{"compound": "Mg₂Zn₂S₃Se", "space_group": "Pm, #6", "system": "neutral Mg vacancy (next to 4 S), supercell size: 32 atoms", "method": "DFT-r2SCAN", "mean outward relaxation of the nearest neighbours around the defect [Å]": 0.005, "largest host-atom relaxation distance [Å]": 0.099}
{"compound": "cabriite (Pd₂CuSn)", "system": "neutral Sn-on-Cu antisite (next to 2 Cu, 6 Pd and 4 Sn), supercell size: 32 atoms", "method": "DFT-r2SCAN", "mean outward relaxation of the nearest neighbours around the defect [Å]": 0.077, "largest host-atom relaxation distance [Å]": 0.184}
{"compound": "Ta₂W₂S₃Se₅", "space_group": "Pm, #6", "system": "neutral Ta vacancy (site 1 of 2), supercell size: 24 atoms", "method": "r2SCAN+D3(BJ)", "mean outward relaxation of the nearest neighbours around the defect [Å]": 0.076, "largest host-atom relaxation distance [Å]": 0.531}
{"compound": "Zr₆NO", "space_group": "R-3, #148", "system": "neutral O vacancy, supercell size: 32 atoms", "method": "DFT-r2SCAN", "mean outward relaxation of the nearest neighbours around the defect [Å]": 0.030, "largest host-atom relaxation distance [Å]": 0.063}
{"compound": "intermetallic Hf₂MoPd", "space_group": "Fm-3m, #225", "system": "neutral Pd vacancy, supercell size: 32 atoms", "method": "DFT-r2SCAN", "mean outward relaxation of the nearest neighbours around the defect [Å]": -0.064, "largest host-atom relaxation distance [Å]": 0.064}
{"compound": "intermetallic Sc₃Rh₂PdGa₃", "space_group": "P31m, #157", "system": "neutral Ga-on-Rh antisite, supercell size: 27 atoms", "method": "DFT-r2SCAN", "mean outward relaxation of the nearest neighbours around the defect [Å]": 0.062, "largest host-atom relaxation distance [Å]": 0.129}
{"compound": "AuAgSb", "space_group": "F-43m", "system": "neutral Sb vacancy, 24-atom cell", "method": "DFT-r2SCAN", "mean outward relaxation of the nearest neighbours around the defect [Å]": 0.087, "largest host-atom relaxation distance [Å]": 0.107}
{"compound": "intermetallic MoIr₆Rh", "space_group": "P-6m2, #187", "system": "neutral Rh-on-Ir antisite (site 1 of 2), supercell size: 24 atoms", "method": "DFT-r2SCAN", "mean outward relaxation of the nearest neighbours around the defect [Å]": 0.001, "largest host-atom relaxation distance [Å]": 0.006}
{"compound": "intermetallic MnFePd₃Ni₃", "space_group": "P4mm, #99", "system": "neutral Pd-on-Fe antisite, supercell size: 32 atoms", "method": "DFT-r2SCAN", "mean outward relaxation of the nearest neighbours around the defect [Å]": 0.051, "largest host-atom relaxation distance [Å]": 0.128}
{"compound": "Ni3Sb", "space_group": "I4/mmm", "system": "neutral Ni vacancy (site 2 of 3), 32-atom cell", "method": "DFT-r2SCAN", "mean outward relaxation of the nearest neighbours around the defect [Å]": -0.015, "largest host-atom relaxation distance [Å]": 0.077}
{"compound": "SrPd₂GeP", "space_group": "I4mm, #107", "system": "neutral Ge vacancy, supercell size: 25 atoms", "method": "DFT-r2SCAN", "mean outward relaxation of the nearest neighbours around the defect [Å]": 0.374, "largest host-atom relaxation distance [Å]": 0.471}
{"compound": "intermetallic Ti₂Rh₉Zn", "space_group": "P4/mmm, #123", "system": "neutral Zn vacancy, supercell size: 48 atoms", "method": "DFT-r2SCAN", "mean outward relaxation of the nearest neighbours around the defect [Å]": -0.035, "largest host-atom relaxation distance [Å]": 0.045}
{"compound": "intermetallic ScZr₄Ni₅Sn₅", "space_group": "R3m, #160", "system": "neutral Sn vacancy (site 3 of 5), supercell size: 45 atoms", "method": "DFT-r2SCAN", "mean outward relaxation of the nearest neighbours around the defect [Å]": 0.054, "largest host-atom relaxation distance [Å]": 0.055}
{"compound": "intermetallic AuSn₃", "space_group": "C2, #5", "system": "neutral Au vacancy (site 2 of 3), supercell size: 32 atoms", "method": "DFT-PBEsol", "mean outward relaxation of the nearest neighbours around the defect [Å]": -0.067, "largest host-atom relaxation distance [Å]": 0.457}
{"compound": "Cs₃H₂F", "space_group": "P-3m1, #164", "system": "neutral Cs vacancy (next to 6 H), supercell size: 24 atoms", "method": "DFT-r2SCAN", "mean outward relaxation of the nearest neighbours around the defect [Å]": 0.205, "largest host-atom relaxation distance [Å]": 0.212}
{"compound": "gallium aluminum nitride GaAl₄N₅", "space_group": "Cm, #8", "system": "neutral N vacancy (site 2 of 5), supercell size: 50 atoms", "method": "DFT-HSE06", "mean outward relaxation of the nearest neighbours around the defect [Å]": -0.043, "largest host-atom relaxation distance [Å]": 0.098}